First-principles data

TlSbO4 (Cmmm, orthorhombic) by MACE-MPA-0 (machine-learned potential) (remark: without LO-TO splitting) => highest zone-center phonon frequency 663 cm⁻¹
TaNiP (Pnma), neutral B interstitial, 24-atom cell, from the pure elements by r2SCAN => formation energy 3.40 eV
CuAu-ordered copper aluminum disulfide, Te incorporated on the S sublattice, 1 in 32 by SCAN+rVV10 => calculated widest gap near the Fermi level 1.759 eV, calculated gap between filled and empty levels 1.759 eV [experiment: undoped CuAlS2 (I-42d): band gap = 3.4 eV]
Ru4IrCo5 (P3m1, trigonal) by BEEF-vdW => density of states within about 0.4 eV of the Fermi level 1.086 states/eV per atom, spin polarisation near the Fermi level -30.56 %, largest spin moment on one atom 1.731 μB
Pb4Sn2S3Te3 (P3m1, trigonal), Li incorporated on the Sn sublattice (next to 3 S and 3 Te), 1 in 6 by AM05 (remark: doubtful: it includes the strain energy of another functional's geometry) => substitution energy -0.90 eV
TiAuAl2 (P4/mmm, tetragonal), neutral missing Al atom, 32-atom cell by r2SCAN => mean outward shift of the defect site's first shell of neighbours -0.031 Å, largest shift of a host atom 0.068 Å
RbAlSbH (R3m, rhombohedral), neutral missing H atom, 32-atom cell by HSE06 => calculated widest gap near the Fermi level 0.774 eV, calculated gap between filled and empty levels 0.774 eV, net spin moment of the cell 1 μB, largest spin moment on one atom 0.206 μB
2H-molybdenum diselenide (P6_3/mmc, hexagonal), Y incorporated on the Mo sublattice, 1 in 8 by r2SCAN+D3(BJ) (remark: doubtful: the moment doesn't fit the electron count, so bands are partly filled on this k-mesh) => net spin moment of the cell 2.858 μB, largest spin moment on one atom 0.624 μB
Au8InSn2 (C2/m, monoclinic), (100) surface, 7.4 Å film by HSE06 => calculated band gap 0.00 eV
La5Ge2Sb (Fmmm, orthorhombic), Pb incorporated on the Ge sublattice (site 2 of 2), 1 in 8 by PBEsol => density of states within about 0.4 eV of the Fermi level 1.136 states/eV per atom
Ti7Al6 (R-3m, rhombohedral), neutral missing Ti atom (14-fold site), 52-atom cell, Ti-rich by LDA (remark: doubtful: it includes the strain energy of another functional's geometry) => formation energy 2.47 eV
WTe3O12 (R-3) by MACE-MPA-0 (machine-learned potential) => volume 12.4 Å³ per atom
SrMg5Te6 (C2/m, monoclinic) by PET-OMAD-S+D3(BJ) (machine-learned potential) => volume 26.1 Å³ per atom
InSnI3 (C2/m, monoclinic) by HSE06 => lattice constant a 15.53 Å, lattice constant b 4.618 Å, lattice constant c 12.75 Å, density 4.654 g/cm³, mean distance to the nearest neighbour 3.158 Å, β of the conventional cell 106.6 °
strontium tellurite (P2_1/c, monoclinic), Se incorporated on the Te sublattice, 1 in 8 by HSE06 => lattice constant a 6.834 Å, lattice constant b 7.229 Å, lattice constant c 8.673 Å, mean distance from the doped site to its 3 nearest neighbours 1.694 Å, change in volume per atom -0.725 %
LuCu2O4 (I4_1/a, tetragonal) by PBEsol => density of states within about 0.4 eV of the Fermi level 0.396 states/eV per atom, spin polarisation near the Fermi level 28.89 %, largest spin moment on one atom 0.244 μB